Computed values

We ran HSE06 on CuBe2GaSe4 (I-4) and found that its calculated direct band gap is 2.49 eV.

When hexagonal lithium calcium niobium oxide LiCaNb₃O₆ (P6̄c2, #188) is calculated with r2SCAN, the calculated direct band gap is 1.67 eV.

We ran r2SCAN on rhombohedral yttrium manganese oxide YMn₂O₄ (R3m, #160) and found that its calculated direct band gap is 0.32 eV.

When Zn2GaSbN4 (I-4) is calculated with r²SCAN+rVV10, the calculated direct band gap is 0.92 eV.